First-principles data

Pt2CuAl in Pmmm, V_Cu^{0} center, 32-atom cell, chemical potentials of the pure elements by r²SCAN → ΔE_f 0.90 eV
NbFe4B2, slab model of the (100) surface, ~8 Å thick, indexed on the ordered crystal's axes, outermost Fe replaced by Os by SCAN+rVV10 → work function φ 5.22 eV
Ti2Ni in I4/mcm, V_Ni^{0} center, supercell size: 24 atoms by r²SCAN → average displacement of first-nearest-neighbor atoms away from the defect site -0.007 Å, maximum change in position of a host atom 0.022 Å
Al3PAsSb in C222_1, Mg_Al center (next to 2 P and 2 Sb), 1 out of 12 by GAM → energy of substitution 0.34 eV
MnS6F2 in C2/m, sheet, 2 layers by HSE12s (remark: not the ground state) → net spin moment 0.56 μ_B/atom
layered LiMoO2 in R-3m, V_Li^{0} center, 28-atom cell, chemical potentials of the pure elements by r²SCAN (remark: doubtful: a reported test of magnetic order or of stability may not show what is said of it) → ΔE_f 1.72 eV
hexagonal TaB2 by rev-vdW-DF2 → electronic density of states near the Fermi level (within about 0.2 eV) 0.334 states/eV per atom, mean Fermi velocity ⟨v_F⟩ 8.779 10⁵ m/s
FrCdP in P4/nmm, (101) surface, slab thickness = 8.0 Å by PBEsol → electron affinity (EA) 3.23 eV